| crystal | case | method | remark | standard free energy change ΔG° at 25 °C [kJ mol⁻¹] |
|---|---|---|---|---|
| aqueous conversion of [Cu(CO3)(H2O)4] (distorted octahedral, doublet, ligand bound by 2 O) to [Cu(CO3)(H2O)2] (square planar, doublet, ligand bound by 2 O) | balanced by liquid water; ligand, in any protonation state: carbonate | LC-ωPBE-D3(BJ)/SMD//B3LYP-D4 with no outer waters | not checked against measurements | -9.0 |
| the aqueous conversion of [In(NH3)4(H2O)2]³⁺ (octahedral, singlet) to [In(NH3)4(H2O)]³⁺ (trigonal bipyramidal, singlet) | balanced by liquid water | ωB97M-V/SMD//B3LYP-D4 with no outer waters | not checked against measurements | 21.8 |